DFT results

## InBi3Sb2Te9, neutral tellurium vacancy (site 2 of 9) in a sheet, 30-atom supercell, elemental reference states
HSE results
formation energy E_f: 1.59 eV